DFT results

Fe2Co5Ni2Pd3 (C2/m)
functional: hybrid DFT (HSE06)
remark: doubtful: it includes the strain energy of another functional's geometry
energy of mixing ΔE_mix (reference states: Fe2Co5Ni5 and Fe2Co5Pd5, both in space group C2/m): 13.30 meV per atom

Fe2Co5NiPd4 (Cm)
functional: hybrid DFT (HSE06)
remark: doubtful: it includes the strain energy of another functional's geometry
energy of mixing ΔE_mix (reference states: Fe2Co5Ni5 and Fe2Co5Pd5, both in space group C2/m): 11.05 meV per atom